Simulation summary

We ran spin-polarised G0W0 from HSE06 on Mg6Ni3Fe2O12 (C2) (start: HSE06) and found that its E(lowest unoccupied d) − E_CBM (G₀W₀/HSE06) is 0.00 eV.
We ran spin-polarised G0W0 from HSE06 on CuNi9O10 (P-1) and found that its E(lowest unoccupied d) − E_CBM (G₀W₀/HSE06) is 0.00 eV.